- Cu$_2$NiCa$_2$ (Immm): r2SCAN ε$_2$^inter(3 eV) 7.2, ε$_2$^inter(5 eV) 3.9
- BiZnPt (F$\bar{4}$3m): r2SCAN 6p-projected electron count per Bi site in the occupied bands 3.5, bismuth 6p band centre (filled states only, Fermi level at zero) -3.74 eV
- NaKCsF$_3$ (P2$_1$/m): r2SCAN convex hull distance ΔE$_{hull}$ 35 meV atom⁻¹, crystal binding energy relative to isolated atoms 3.75 eV/atom, ρ$_{calc}$ 3.65 g cm⁻³
- Ru$_3$V$_2$Ca (P4/mmm): r2SCAN (remark: metallic, and in good metals electrons carry most of the heat) bulk-to-shear modulus ratio 2.03, v$_l$ 5.56 km/s, speed of sound (transverse waves) 3.03 km/s, mean sound velocity v$_m$ 3.38 km/s, θ$_D$ 404 K, amorphous limit of the lattice thermal conductivity 1.0 W m⁻¹ K⁻¹
- Au$_3$Pd$_2$Ca (P6/mmm): r2SCAN average Ca Bader charge 1.51 e, average Pd Bader charge -0.27 e, average Au Bader charge -0.32 e
- AlGaMg$_4$ (Amm2): r2SCAN (remark: metallic, and in good metals electrons carry most of the heat) bulk-to-shear modulus ratio 1.89, v$_l$ 5.60 km/s, speed of sound (transverse waves) 3.12 km/s, mean sound velocity v$_m$ 3.47 km/s, θ$_D$ 381 K, amorphous limit of the lattice thermal conductivity 0.90 W m⁻¹ K⁻¹
- FeAc$_4$OS$_6$ (Cm): r2SCAN 3d-projected electron count per Fe site in the occupied bands 6.3, centre of gravity of the occupied Fe 3d states with respect to the top of the valence band -3.53 eV, 6d-projected electron count per Ac site in the occupied bands 1.4, centre of gravity of the occupied Ac 6d states with respect to the top of the valence band -3.25 eV, 5f-projected electron count per Ac site in the occupied bands 0.4, centre of gravity of the occupied Ac 5f states with respect to the top of the valence band -2.81 eV
- GaVTi$_2$ (Ama2): r2SCAN maximum spin moment within an atomic sphere 1.62 Bohr magnetons, min E(other magnetic orders) − min E(altermagnetic orders) -80 meV per magnetic atom